First-principles data

MoSe2 (molybdenum diselenide), two-dimensional (2D) nanosheet, +0.5% uniaxial strain along the shortest lattice vector; PET-MAD-S 1.6 (machine-learned potential); total energy per atom referenced to zero strain: 0.223 meV/atom; in-plane uniaxial stress (+ tensile, − compressive): 0.465 N/m
trigonal GaAl3In2N6 (P3m1); HSE06@PBE; calculated VBM–CBM gap: 1.88 eV
orthorhombic AsBiO4 (Cmcm); PBE; bulk modulus B: 50 GPa
orthorhombic GaB7N8 (Imm2); GFN1-xTB (tight binding); directional harmonic mean hole mass ⟨1/m_h*⟩⁻¹: 1.811 m_0
trigonal Al2AsP (P3m1); PBEsol; volume: 21.7 Å3/atom
PdNiGeSi (Pm), at 3 GPa; MACE-MPA-0 (machine-learned potential); volume: 13.9 Å3/atom
YAl2BN4 (P3m1); LDA; directional harmonic mean hole mass ⟨1/m_h*⟩⁻¹: 0.656 m_0
monoclinic RuVO4 (P21/c), under biaxial strain of -2% in the (001) plane; PBEsol; maximum first-shell bond length around ruthenium: 1.989 Å; strain along the (001) plane normal: 1.908 %
cubic perovskite lead titanate, starting symmetry: Pmmm; TPSS (remark: doubtful: it includes the strain energy of another functional's geometry); relative energy vs. the Pm-3m polymorph: -0.02 meV/atom
GaAlP2 (P-4m2), -0.75% uniaxial strain along [100]; PBE+D3(BJ); volume: 20.3 Å3/atom
GeSe2 (germanium diselenide), two-dimensional (2D) nanosheet, strained +1.6% along both in-plane axes; revTPSS; ionization energy: 5.79 eV
trigonal MoPt (P-3m1); r²SCAN; volume: 15.6 Å3/atom
cubic CuRuMoNi (F-43m); PBEsol; calculated VBM–CBM gap: 0.00 eV
hexagonal PrHg2 (P6/mmm), strained +3.6% in shear between [1-100] and [0001]; SevenNet-0 (machine-learned potential) (remark: not the ground state); total energy per atom referenced to zero strain: 1.820 meV/atom; stress in shear: 0.609 GPa
orthorhombic RbYCdN2 (Ima2); PBEsol (remark: doubtful: the gap is so narrow that the bands may be inverted); electron effective mass m*: 0.26 m_0
rhombohedral HfZr4O10 (R-3m), at a pressure of 20 GPa; r²SCAN; electron effective mass m*: 0.84 m_0